crystal	system	theory	remark	E_ads − E_ads(clean surface), positive if weaker [eV]
CH2OH on Ru(0001) + 1.9 chd/nm² precoverage	1.59 nm² cell, chd: 1,3-cyclohexadiene	RPBE//rev-vdW-DF2	the same calculation in rev-vdW-DF2 missed its lab check on clean surfaces; the clean surface's cell may differ in width	0.24
(CH3)3CNH2 adsorbed on Rh(111) precovered with 2.5 Me-amd per nm²	1.57 nm² cell, Me-amd: N,N'-dimethylacetamidinate	r2SCAN+rVV10//rev-vdW-DF2	the same calculation in rev-vdW-DF2 missed its lab check on clean surfaces; the slab's lower magnetic state isn't used; the clean surface's cell may differ in width	0.31
CH3CH2OH on the hfac-covered Ir(111) surface (1.9 hfac nm⁻²)	1.61 nm² cell, hfac: hexafluoroacetylacetonate	RPBE//rev-vdW-DF2	the same calculation in rev-vdW-DF2 missed its lab check on clean surfaces; the clean surface's cell may differ in width	0.40
Al-precovered Mo(321) (5.4 Al per nm²) with adsorbed MoO2Cl2	1.11 nm² cell	rev-vdW-DF2	this method missed its lab check on clean surfaces; it may split as it lands; an adsorbed state may be short-lived	0.90